First-principles data

Hg2Cd3SeS4 in I-4m2, no. 119
functional: r2SCAN+rVV10
formation enthalpy: -0.55 eV atom⁻¹

Ba4Au2WO6 in P-3m1
functional: r²SCAN
formation enthalpy: -2.32 eV atom⁻¹

Ti8Nb3SbO26 in P2/m, no. 10
functional: r²SCAN
formation enthalpy: -2.99 eV atom⁻¹

Zn4Se3Br2 in I-4m2, no. 119
functional: r2SCAN+rVV10
formation enthalpy: -0.89 eV atom⁻¹

Rb2MgSiTe2Se2 in Fmm2
functional: r2SCAN+rVV10
formation enthalpy: -1.04 eV atom⁻¹

CuSe in F-43m, no. 216
functional: r²SCAN
formation enthalpy: -0.19 eV atom⁻¹
measured: CuSe (α, P63/mmc): formation enthalpy -39.5 kJ/mol (298 K)

OsRh15As8 in P-42m, no. 111
functional: r²SCAN
formation enthalpy: -0.45 eV atom⁻¹

TiV2O7 in C2/m
functional: r²SCAN
formation enthalpy: -2.69 eV atom⁻¹